formula; case; method; remark; result
reaction HCl* → Cl* + H* on Si-terminated NbSi2(10-12) precovered with 13.7 O per nm²; 1.53 nm² surface supercell; r2SCAN+rVV10//rev-vdW-DF2; "not checked against measurements; the surface itself rearranges; the layer rearranges into a lower form than its reference; an adsorbed state may be short-lived; only a state on top of the layer, and a chemisorbed one may have been missed; the layer has a lower arrangement that the search missed; may include a further rebuilding of the surface"; reaction energy E_rxn, non-interacting separate adsorbates -2.53 eV
Si(100)-(2×1):H with one H bonded to each Si of every dimer; band of the antisymmetric C-H stretch of CH2 bonded to C and N (3 modes per cell) at the reacting site after the step Si-H* + Hf(NEt2)4 → Si-Hf(NEt2)3* + HNEt2, 1.2 nm² supercell; DFT (PBEsol); "not checked against measurements; the product may have lower forms"; IR intensity per cell from the dynamic dipole normal to the surface 19 km/mol
amorphous Ga-Zn oxide (Ga:Zn = 5:1); Ga atom (bonded to 4 O at 1.82 to 1.89 Å), defect-free, quenched sample 3; DFT (r2SCAN); "such values missed their lab check; a learned potential made the glass"; "⁷¹Ga NMR quadrupolar coupling parameter C_Q -16.6 MHz; η_Q 0.72"
wurtzite beryllium oxide; Ga_i, in the lowest-energy configuration along its migration path; DFT (PBEsol); "a rival form or path lies close; not checked against measurements"; "trace of the relaxation volume tensor for q = +1, E_F at the VBM 20.4 Å3; relaxation volume in charge state +1 with the Fermi level at the conduction band minimum 28.1 Å3"